Computed values

Q: What does DFT-r2SCAN give for AgAu₄Pd₄(100) surface (space group #139) (4.2 Å film)?
A: The calculated VBM–CBM gap is 0.0 eV.

Q: What does TASK give for ordered Mg₀.₆Hg₀.₄S₀.₂Te₀.₈ (space group #8)?
A: The calculated VBM–CBM gap is 1.2 eV.

Q: What does HISS give for CuAgGeSe₃ (space group #9)?
A: The calculated VBM–CBM gap is 0.8 eV.

Q: What does DFT-HSE06 give for ordered Mg₀.₆Hg₀.₄Se₀.₁S₀.₁Te₀.₈ (space group #6)?
A: The calculated VBM–CBM gap is 1.2 eV.

Task: estimate the DFT-PBEsol result for a (11-20) film of PtAg3 (about 8 Å thick ({110} on the underlying cubic axes), with Mg for the outermost Ag).
Answer: calculated VBM–CBM gap 0.0 eV

Q: What does optPBE-vdW give for Sn₂CuAs₃(010) surface (space group #9) (18.7 Å film)?
A: The calculated VBM–CBM gap is 0.0 eV.

Q: What does DFT-HSE06 give for AlMn₂Si(110) surface (space group #123) (4.1 Å film)?
A: The calculated VBM–CBM gap is 0.0 eV.

Q: What does DFT (LDA) give for Ga₂B₃P₅ (space group #8)?
A: The calculated VBM–CBM gap is 0.3 eV.